Simulation summary

β-Ga2O3, selenium dopant on an oxygen site (SeO), Wyckoff position 4i (0.16, 0, 0.61) | r²SCAN with HSE06 band edges (remark: further charges may be stable) | (+4/+2) CTL above the VBM 1.18 eV | (+4/+2) CTL below the CBM 3.00 eV | (+2/0) CTL above the VBM 1.61 eV | (+2/0) CTL below the CBM 2.56 eV
ordered InAs0.5P0.5 (P-4m2), interstitial phosphorus (P_i) | r²SCAN+rVV10 with HSE06 band edges | (+1/0) CTL above the VBM 0.66 eV | (+1/0) CTL below the CBM 0.22 eV
ordered MgTe0.5S0.5 (P3m1), vacancy on the sulfur sublattice (VS) | DD-RSH-CAM (remark: further charges may be stable) | (+2/0) CTL above the VBM 1.68 eV | (+2/0) CTL below the CBM 1.41 eV | (0/-1) CTL above the VBM 3.00 eV | (0/-1) CTL below the CBM 0.09 eV
4H-SiC, magnesium dopant on a silicon site next to a vanadium dopant on a silicon site | r²SCAN | (+1/0) CTL above the VBM 0.06 eV | (0/-1) CTL above the VBM 0.45 eV | (-1/-2) CTL above the VBM 1.91 eV
wurtzite BeO (P6_3mc), vacancy on the beryllium sublattice (VBe) | r²SCAN with HSE06 band edges (remark: further charges may be stable) | (-1/-2) CTL above the VBM 3.40 eV | (-1/-2) CTL below the CBM 6.17 eV
monoclinic ZrO2 (P21/c), Al on Zr's site next to Ge on Zr's site | PBE0 (remark: the host may rearrange around Al_Zr–Ge_Zr(+1); the host may rearrange around Al_Zr–Ge_Zr(+2)) | (+2/+1) CTL above the VBM 0.77 eV
Ba3MgSb2O9 (P63/mmc), Mg vacancy | r²SCAN with HSE06 band edges | (-1/-2) CTL above the VBM 1.11 eV | (-1/-2) CTL below the CBM 3.70 eV
B1 MgO, fluorine dopant on an oxygen site next to a vacancy on the magnesium sublattice (FO–VMg) | PBE0 | (+2/+1) CTL above the VBM 0.38 eV | (+1/0) CTL above the VBM 0.66 eV | (0/-1) CTL above the VBM 1.13 eV
wurtz-stannite Cu2HgSiSe4, nitrogen dopant on a selenium site (NSe), Wyck. 2a, frac. coords. 0 0.29 0.84 | DD-RSH-CAM | (0/-1) CTL above the VBM 0.78 eV | (0/-1) CTL below the CBM 0.67 eV
RbH2PO3 (P2_1/c), fluorine dopant on an oxygen site (FO), Wyckoff position 4e at (0.45, 0.51, 0.85) | DD-RSH-CAM (remark: further charges may be stable) | (+1/-1) CTL above the VBM 7.21 eV | (+1/-1) CTL below the CBM 3.99 eV
YBiO3 (Pnma), interstitial oxygen (O_i) | HSE (remark: further charges may be stable) | (0/-2) CTL above the VBM 0.93 eV | (0/-2) CTL below the CBM 3.01 eV
HgGa4P4Se (R3m), oxygen dopant on a phosphorus site (OP), Wyck. 3a, frac. coords. 0 0 0.05 | HSE | (+1/-1) CTL above the VBM 0.87 eV | (+1/-1) CTL below the CBM 0.77 eV
HfSiO4 (I4_1/amd), nitrogen dopant on an oxygen site next to antisite silicon on the hafnium sublattice (NO–SiHf) | HSE | (+3/+1) CTL above the VBM 1.98 eV | (+3/+1) CTL below the CBM 5.26 eV | (+1/0) CTL above the VBM 2.45 eV | (+1/0) CTL below the CBM 4.79 eV | (0/-1) CTL above the VBM 2.50 eV | (0/-1) CTL below the CBM 4.74 eV
ZnAlAsS (R3m), magnesium dopant on an aluminum site (MgAl) | r²SCAN with HSE06 band edges | (0/-1) CTL above the VBM 0.17 eV | (0/-1) CTL below the CBM 2.10 eV
SrCu2GeS4 (P3221), Al on Ge's site | r²SCAN with HSE06 band edges | (0/-1) CTL above the VBM 0.08 eV | (0/-1) CTL below the CBM 2.31 eV
BaBiSbO6 (P-31c), vacancy on the oxygen sublattice (VO) | DD-RSH-CAM (remark: further charges may be stable) | (+2/+1) CTL above the VBM 2.64 eV | (+2/+1) CTL below the CBM 2.30 eV | (+1/0) CTL above the VBM 2.92 eV | (+1/0) CTL below the CBM 2.02 eV
Mg2CdS3 (Fdd2), antisite magnesium on the cadmium sublattice (MgCd) | r²SCAN with HSE06 band edges | (+1/0) CTL above the VBM 0.07 eV | (+1/0) CTL below the CBM 3.50 eV
antifluorite Mg2Ge (Fm-3m), interstitial Li | HSE | (+1/0) CTL above the VBM 0.51 eV | (+1/0) CTL below the CBM 0.00 eV
Ba3(AsO4)2 (R-3m), Mo on As's site | r²SCAN with HSE06 band edges | (+1/0) CTL above the VBM 4.56 eV | (+1/0) CTL below the CBM 1.72 eV | (0/-1) CTL above the VBM 5.40 eV | (0/-1) CTL below the CBM 0.88 eV
Cu2InAlSe4 (I-4), nickel dopant on a copper site (NiCu), Wyck. 2a, frac. coords. 0 0 0 | DD-RSH-CAM (remark: further charges may be stable) | (+1/0) CTL above the VBM 1.80 eV | (+1/0) CTL below the CBM 0.23 eV
Na2AuSb (Cmcm), interstitial sodium (Na_i) | HSE | (+1/0) CTL above the VBM 0.67 eV | (+1/0) CTL below the CBM 0.00 eV
K2TiO3 (Cmcm), tantalum dopant on a titanium site (TaTi) | r²SCAN with HSE06 band edges (remark: further charges may be stable) | (+1/0) CTL above the VBM 3.78 eV | (+1/0) CTL below the CBM 1.41 eV
Ru3Al2Si3 (P-1), Dy on Ru's site, site 2i at 0.04 0.29 0.42 | HSE (remark: further charges may be stable; 4f levels left out) | (+1/0) CTL above the VBM 0.20 eV | (+1/0) CTL below the CBM 0.40 eV | (0/-1) CTL above the VBM 0.25 eV | (0/-1) CTL below the CBM 0.35 eV
Rb2CuTaSe4 (Fddd), vacancy on the selenium sublattice (VSe) | HSE (remark: further charges may be stable) | (+1/0) CTL above the VBM 1.09 eV | (+1/0) CTL below the CBM 1.82 eV
CaAs2O6 (P-31m), vacancy on the arsenic sublattice (VAs) | r²SCAN with HSE06 band edges | (0/-1) CTL above the VBM 2.82 eV | (0/-1) CTL below the CBM 2.89 eV | (-1/-2) CTL above the VBM 3.84 eV | (-1/-2) CTL below the CBM 1.87 eV | (-2/-3) CTL above the VBM 4.00 eV | (-2/-3) CTL below the CBM 1.71 eV
CaMgGe2O6 (C2/c), Mn on Mg's site | HSE | (+2/+1) CTL above the VBM 1.18 eV | (+2/+1) CTL below the CBM 3.99 eV | (+1/0) CTL above the VBM 2.50 eV | (+1/0) CTL below the CBM 2.67 eV
BaGeOF4 (Pbcm), aluminum dopant on a germanium site (AlGe) | HSE (remark: further charges may be stable) | (0/-1) CTL above the VBM 1.21 eV | (0/-1) CTL below the CBM 5.07 eV
Sr2Zr7O16 (R-3), interstitial O | r²SCAN with HSE06 band edges (remark: further charges may be stable) | (+2/0) CTL above the VBM 0.86 eV | (+2/0) CTL below the CBM 4.80 eV | (0/-2) CTL above the VBM 1.94 eV | (0/-2) CTL below the CBM 3.73 eV
CdBeSe2 (Pna2_1), interstitial beryllium (Be_i) | r²SCAN with HSE06 band edges (remark: further charges may be stable) | (+2/+1) CTL above the VBM 1.80 eV | (+2/+1) CTL below the CBM 1.01 eV | (+1/-1) CTL above the VBM 2.55 eV | (+1/-1) CTL below the CBM 0.27 eV
La2SnS5 (Pbam), vacancy on the lanthanum sublattice (VLa) | HSE | (+1/-1) CTL above the VBM 0.32 eV | (+1/-1) CTL below the CBM 0.27 eV
Y2(CN2)3 (R-3c), P on N's site | HSE (remark: further charges may be stable) | (+4/+2) CTL above the VBM 0.46 eV | (+4/+2) CTL below the CBM 4.77 eV | (+2/0) CTL above the VBM 1.32 eV | (+2/0) CTL below the CBM 3.90 eV | (0/-2) CTL above the VBM 4.66 eV | (0/-2) CTL below the CBM 0.57 eV
alpha-Al2O3 (R-3c), silicon dopant on an aluminum site next to a titanium dopant on an aluminum site (SiAl–TiAl) | PBE0 | (+2/+1) CTL above the VBM 3.97 eV | (+1/0) CTL above the VBM 6.19 eV | (0/-1) CTL above the VBM 7.53 eV | (-1/-2) CTL above the VBM 7.66 eV | (-2/-3) CTL above the VBM 8.43 eV | (-3/-4) CTL above the VBM 8.45 eV